DFT results

NiSO<sub>4</sub> [Cmcm], temperature: 300 by HSE06 (remark: without scattering by spins) → largest eigenvalue of the κ<sub>l</sub> tensor at 300 K (HSE06 + BTE) 9.36 W/m·K, directionally averaged lattice thermal conductivity κ<sub>L</sub> of the isotopically pure crystal at 300 K from the HSE06 phonon BTE 7.99 W/m·K, κ<sub>L</sub> along a at 300 K (HSE06, BTE) 9.36 W/m·K, HSE06-BTE κ<sub>l</sub> ∥ b at 300 K 7.62 W/m·K, lattice thermal cond. κ<sub>latt</sub> ∥ c (T = 300 K, HSE06, Boltzmann eq.) 6.56 W/m·K